DFT results

1. low-density amorphous InGaZnO4 (5.24 g/cm³), O atom (bonded to 1 In and 2 Zn; 3.92 Å from the defect) at interstitial H (charge +1; as a hydroxyl; nearest metals In at 2.6 Å, In at 2.7 Å, In at 2.7 Å, Zn at 2.7 Å and Zn at 3.6 Å): r2SCAN (remark: such values missed their lab check; a learned potential made the glass) ¹⁷O quadrupole coupling C_Q (eQV_zz/h) -4.72 MHz, ηQ 0.84